crystal, system, method, remark, "Hf 4f7/2 BE (vs. E_vac of the adsorbate-free surface, one-point calibration to experiment) [eV]"
"bare, unpassivated (-111) surface of the monoclinic polymorph of HfO₂", "surface Hf atom (bonded to 6 O, and to N of the adsorbate; 1.4 Å below the adsorbate-free surface's top heavy atom; one of 2 alike) beside intact adsorbed benzotriazole, surface coverage 0.76 nm⁻²", HSE06 ΔSCF on r2SCAN+rVV10 geometries, "its lab check passed, but had no case like this; its calibration, in a metal, may not carry over; at best metastable, as a reacted form is lower; less sure for a transition metal in a compound", 21.68